First-principles data

Q: What does HSE06 give for the point defect Sc_C in C in Fd3̄m (charge 0, spin 1/2, about Cs symmetry, nucleus: C with 4 C at 1.49 to 1.58 Å and 1 Sc at 2.45 Å, 1.49 Å from the atom with the most spin, mean of 4 alike)?
A: The ¹³C hyperfine A-tensor eigenvalue closest to zero is -10.1 MHz, the intermediate-magnitude principal value of the ¹³C hyperfine tensor is -13.6 MHz, the ¹³C hyperfine principal value Azz (largest in magnitude) is -14.9 MHz and the part of the ¹³C hyperfine constant a_iso due to core-electron spin polarization is 0.80 MHz.